Computed values

calcium dihydride (space group P4/nmm), under 16 GPa | PBE+D3(BJ) | H − H(P42/mnm): -371.9 meV per atom